First-principles data

Task: estimate the HSE result for a N-on-B antisite defect in h-boron nitride [P6<sub>3</sub>/mmc] (at the measured lattice, charge -1, spin 1/2, about Cs symmetry, nucleus: B with 3 N at 1.44 to 1.46 Å, 4.45 Å from the atom with the most spin, mean of 2 alike) (remark: a lower, rearranged state exists; in a test radical the isotropic part was over 25% off the all-electron value).
Answer: principal ¹¹B hyperfine value (smallest in size) 1.25 MHz, principal ¹¹B hyperfine value (middle in size) 1.28 MHz, principal ¹¹B hyperfine value (largest in size) 2.41 MHz and core-polarization part of the isotropic ¹¹B hyperfine coupling -0.13 MHz